We ran r²SCAN on ordered LiTe<sub>0.5</sub>S<sub>1.5</sub>(010) surface in P2<sub>1</sub>/c, no. 14 (5.7 Å film) and found that its ionization energy is 5.13 eV.
When the (010) surface of TiCoSi in P21/m (7.3 Å film) is calculated with LDA, the density of states within about 0.2 eV of the Fermi level is 0.901 states/eV per atom.
When the (10-10) surface of Zr2Si in P-62m (12.7 Å film) is calculated with HSE06, the work function is 3.55 eV.
When Ag<sub>5</sub>Pd<sub>2</sub>La<sub>4</sub>(100) surface in P2/m, no. 10 (22.1 Å film) is calculated with HISS (remark: doubtful: it includes the strain energy of another functional's geometry), the surface energy is 0.84 J/m2.
When MoTaN(110) surface in P4/nmm, no. 129 (4.3 Å film) is calculated with HSE06, the work function is 3.79 eV.
When a (010) slab of K<sub>2</sub>N<sub>2</sub>Cl (about 8 Å thick (on the ordered crystal's own axes), with Cs for the outermost K) is calculated with HSE06, the calculated band gap is 0.00 eV.
When Cu<sub>2</sub>MoTi<sub>5</sub> in I4/mmm, no. 139 is calculated with EAM (force field), the lowest optical phonon at the zone centre (negative if imaginary) is 102.2 cm⁻¹.
When ZrLaSbO<sub>6</sub>(11-20) surface in P312, no. 149 (5.4 Å film) is calculated with r2SCAN+D3(BJ)-ATM, the electron affinity is 3.64 eV.